LaAlWO6 (P312) by PET-MAD-S 1.6 (machine-learned potential) → frequency of the lowest Γ-point optical mode (negative values denote imaginary frequencies) 101.3 cm⁻¹
Al2CuMo3 (P2/m, monoclinic) by GGA-PBEsol → frequency of the lowest Γ-point optical mode (negative values denote imaginary frequencies) 23.86 cm⁻¹